| Compound | Space group | System | Method | Remark | Result |
|---|---|---|---|---|---|
| Hf1 Nb1 S8 Sn2 | P3m1, no. 156 | vanadium substituting for tin (site 2 of 2), 1 in 6 | r2SCAN+D3(BJ) | doubtful | density of states within about 0.4 eV of the Fermi level 0.173 states/eV per atom; spin polarisation near the Fermi level -30.07 %; net spin moment of the cell 1.443 μB; largest spin moment on one atom 1.233 μB |
| MgZr4Cu | P4/mmm | neutral Zr-on-Cu antisite, 24-atom cell | DFT (r2SCAN) | - | density of states within about 0.4 eV of the Fermi level 0.956 states/eV per atom |
| Fe1 N2 Sr1 | Cmce, no. 64 | - | DFT (PBEsol) | - | density of states within about 0.4 eV of the Fermi level 0.630 states/eV per atom |
| Co3 Fe1 Mg2 | R-3m, no. 166 | zinc substituting for cobalt, 1 in 12 | DFT (r2SCAN) | - | density of states within about 0.4 eV of the Fermi level 0.645 states/eV per atom; spin polarisation near the Fermi level -47.94 %; largest spin moment on one atom 2.710 μB |
| Mn1 Nb2 Si2 | P4/mbm, no. 127 | aluminum substituting for silicon, 1 in 12 | hybrid DFT (HSE06) | not the ground state | density of states within about 0.4 eV of the Fermi level 0.295 states/eV per atom; spin polarisation near the Fermi level 51.03 %; net spin moment of the cell 18.39 μB; largest spin moment on one atom 3.933 μB |
| Hf3Zr3Ti2N8 | Cm | - | OFR2 | - | density of states within about 0.4 eV of the Fermi level 0.370 states/eV per atom |
| Sc1 Te2 | C2/m, no. 12 | - | DFT (PBEsol) | - | density of states within about 0.4 eV of the Fermi level 0.364 states/eV per atom |
| Ba1 Cd2 | Imma, no. 74 | - | DFT (PBEsol) | - | density of states within about 0.4 eV of the Fermi level 0.768 states/eV per atom |